Calculated properties

When Mg4TiSnO8 [F-43m] is calculated with MACE-MPA-0 (machine-learned potential), the cell volume per atom is 11 Å3/atom. When Ga2CS [R3m] (-2% uniaxial strain along [0001]) is calculated with HSE06@PBE, the calculated electronic band gap is 1.8 eV. When MnPS3 [C2/m] is calculated with PBE0, the calculated electronic band gap is 3.4 eV. As measured, it has a band gap of 3.0 eV (monoclinic). We ran r²SCAN on AlAs (+6.75% [110]/[001] shear strain) and found that its elastic strain energy is 19.02 meV atom⁻¹ and its τ is 3.955 GPa. We ran GGA-PBE on Sr2TiRuO6 [P4/mmm] (+1.5% [100]/[001] shear strain) and found that its ⟨d_NN⟩ is 2.119 Å, its minimum first-shell coordination distance d_min of Sr is 2.752 Å and its longest Sr–neighbour distance in the first coordination sphere is 2.849 Å. When CaPbSn2O6 [Amm2] (under 8 GPa) is calculated with r²SCAN, the calculated E_g^dir is 3.364 eV. We ran GGA-PBEsol on AlI3O9 [P6_3] (in the FeI3O9 lattice) and found that its calculated electronic band gap is 2.8 eV. We ran r²SCAN on α-Li3Sb and found that its reciprocal of the direction-averaged inverse hole effective mass is 0.474 m₀. When Mg6CdZnO8 [Cmmm] is calculated with r²SCAN, the effective mass of electrons is 0.35 m₀. When MoZrCrN3 [P3m1] (in the HfZrCrN3 lattice) is calculated with HSE, the largest local magnetic moment (spin contribution) is 2.522 μ_B. We ran GGA-PBEsol on rock-salt YN and found that its mass density is 5.973 g/cc, its ⟨d_NN⟩ is 2.427 Å, its lattice parameter a is 4.855 Å and its mean bond length between the Y site and its 6 nearest neighbours is 2.427 Å. When YN (Fm-3m) is measured, the density is 5.89 g/cm³ (X-ray density) and a = 4.877 Å (NaCl type, 296 K). We ran PET-OMAD-S (machine-learned potential) on ZnSiN2 [R3m] ((10-10) biaxial strain, ε = +3%) and found that its cell volume per atom is 11 Å3/atom. When ScCl3 [R-3] (+4.5% biaxial (0001) strain at constant perpendicular cell length) is calculated with PBE+D3(BJ), the ⟨d_NN⟩ is 2.516 Å, the minimum first-shell coordination distance d_min of Sc is 2.516 Å and the longest Sc–neighbour distance in the first coordination sphere is 2.518 Å. When InAlNSb [R3m] ((0001) biaxial strain, ε = -2%) is calculated with LDA, the lattice parameter a is 3.767 Å, the length of lattice vector c is 19.90 Å, the mass density is 5.655 g/cc, the ⟨d_NN⟩ is 2.130 Å, the minimum first-shell coordination distance d_min of N is 1.846 Å and the longest N–neighbour distance in the first coordination sphere is 1.846 Å. When In2GaP3 [Imm2] is calculated with PBE0@PBE, the calculated electronic band gap is 2.3 eV. When CoV3O7 [R-3] is calculated with r²SCAN, the largest local magnetic moment (spin contribution) is 2.590 μ_B.